{"formula": "amorphous Ir45Ta55 with one added Mg atom", "case": "relaxed from the largest voids, mean over sites", "xc": "r2SCAN", "remark": "a learned potential made the glass", "Bader charge of Mg at its equilibrium site [e]": 1.56, "Bader volume of Mg at rest [Å³]": 5.0, "local magnetic moment of Mg in the relaxed position [μ_B]": 0, "nearest-neighbour distance from Mg at its equilibrium position [Å]": 2.52}